First-principles data

formula & symmetry & method & mean atomic volume [Å³ per atom] \\
\hline
Li2AcBSe4 & I-42m & r2SCAN+D3(BJ)-ATM & 21.6 \\